Q: What does r2SCAN+rVV10 give for HgMg$_{4}$S$_{5}$ [I$\bar{4}$]?
A: The magnetization M is 0.00 μB per atom.

Q: What does r2SCANh give for Hf$_{8}$GeC$_{15}$N$_{32}$ [P1]?
A: The calculated SOC-corrected band gap is 3.79 eV, the calculated density is 3.86 g/cc and the E$_{hull}$ (compound itself excluded from the hull) is 85 meV atom⁻¹.